Calculated properties

BiO₂ (100) with an Ag (111) overlayer / r2SCAN+rVV10 with HSE06 band edges (remark: this method failed a lab check: a barrier's change between two metals on one substrate) / Schottky barrier height for electrons 0.0738 eV / Schottky barrier height for holes 2.24 eV
CuInS₂ (110) with a ZrRh₃ (110) overlayer / r2SCAN+rVV10 with HSE06 band edges (remark: this method failed a lab check: a barrier's change between two metals on one substrate) / Schottky barrier height for electrons 0.0871 eV / Schottky barrier height for holes 1.10 eV
1L MoSi₂N₄ contacted by Co (0001) / r2SCAN+rVV10 with HSE06 band edges (remark: this method failed a lab check: a barrier's change between two contacts, against spectra) / Schottky barrier height for electrons 0.381 eV / Schottky barrier height for holes 2.00 eV
W(110) on HfO2(101) (tetragonal zirconia structure) / r2SCAN+rVV10 with HSE06 band edges / Schottky barrier height for electrons 2.11 eV
tetragonal PbTiO₃ (100) with a Rh₂P (110) overlayer, coincidence cell 2 / r2SCAN+rVV10 with HSE06 band edges (remark: this method failed a lab check: a barrier's change between two metals on one substrate) / Schottky barrier height for electrons 0.761 eV / Schottky barrier height for holes 2.10 eV
PbO (100) with a Pb (110) overlayer / r2SCAN+rVV10 with HSE06 band edges (remark: this method failed a lab check: a barrier's change between two metals on one substrate) / Schottky barrier height for electrons 1.03 eV / Schottky barrier height for holes 1.87 eV [lab value: Pb on PbO: Schottky barrier for electrons = 0.95 eV (300 K, n-type)]
Pt on a ZnTe (110) substrate / r2SCAN with HSE06 band edges (remark: this method failed a lab check: a barrier's change between two contacts on one III–V crystal; this method failed a lab check: a barrier's change between two nitrides or other such compounds on Si or Ge) / Schottky barrier height for electrons 1.33 eV / Schottky barrier height for holes 0.634 eV
P63/mmc Ho(10-10) on P-1 CaGe2O5(10-1), fit 3 / r2SCAN+rVV10 with HSE06 band edges (remark: this method failed a lab check: a barrier's change between two metals on one substrate; 4f levels left out) / Schottky barrier height for electrons 0.819 eV / Schottky barrier height for holes 3.85 eV
Sc on a BP (110) substrate / r2SCAN with HSE06 band edges (remark: this method failed a lab check: a barrier's change between two contacts on one III–V crystal; this method failed a lab check: a barrier's change between two nitrides or other such compounds on Si or Ge) / Schottky barrier height for electrons 1.27 eV / Schottky barrier height for holes 0.674 eV
Ag₃PS₄ (100) with a Ni₃Se₂ (101̄1) overlayer / r2SCAN+rVV10 with HSE06 band edges (remark: this method failed a lab check: a barrier's change between two metals on one substrate) / Schottky barrier height for electrons 0.818 eV / Schottky barrier height for holes 1.48 eV
R-3m Bi4Se3(0001) on P63mc BeO(10-10) / r2SCAN+rVV10 with HSE06 band edges (remark: this method failed a lab check: a barrier's change between two metals on one substrate) / Schottky barrier height for electrons 5.36 eV / Schottky barrier height for holes 4.24 eV
amorphous Al₀.₆Be₀.₄O₁.₃ on a GaN substrate / r2SCAN with hybrid band edges (remark: a learned potential made the glass; this method failed a lab check: barrier for electrons) / ΔEc (barrier for electrons) 2.69 eV
BiNbO₄ (010) with an Al (111) overlayer / r2SCAN+rVV10 with HSE06 band edges (remark: this method failed a lab check: a barrier's change between two metals on one substrate) / Schottky barrier height for electrons 1.47 eV / Schottky barrier height for holes 2.67 eV
InGaP₂ (112) [zincblende (110)] with a δ-NbN (100) overlayer / r2SCAN+rVV10 with HSE06 band edges (remark: this method failed a lab check: a barrier's change between two metals on one substrate) / Schottky barrier height for electrons 1.08 eV / Schottky barrier height for holes 0.701 eV
P-62m TaN(11-20) on Imma Zn2SnO4(010) [spinel (110)] / r2SCAN+rVV10 with HSE06 band edges (remark: this method failed a lab check: a barrier's change between two metals on one substrate) / Schottky barrier height for electrons 0.901 eV / Schottky barrier height for holes 1.91 eV
WSi₂ on a Si (001) substrate / r2SCAN with HSE06 band edges (remark: this method failed a lab check: a barrier's change on adding atoms) / Schottky barrier height for electrons 0.612 eV / Schottky barrier height for holes 0.507 eV [lab value: WSi2 on Si: Schottky barrier for electrons = 0.65 eV (n-type Si, hexagonal WSi2 formed at 450 C, I-V), Schottky barrier for holes = 0.43 eV (p-type)]